First-principles data

formula; symmetry; theory; result
orthorhombic Na2BO2(OH); Pnma; GW (G0W0 from r2SCAN); "theoretical minimum vertical gap between the valence and conduction bands 7.63 eV; quasiparticle weight at the valence band maximum 0.81; Z_CBM 0.88"
Cs2AcNp3O12; C2/m; r2SCAN+U; "EFG V_zz (Cs) 7.55 ×10²¹ V/m²; asymmetry parameter of the electric field gradient at Cs 0.63; magnitude of the Cs quadrupole coupling constant 0.626 MHz; position of the highest-frequency peak in the cesium NQR spectrum 0.129 MHz; EFG V_zz (Ac) -20.9 ×10²¹ V/m²; asymmetry parameter of the electric field gradient at Ac 0.72"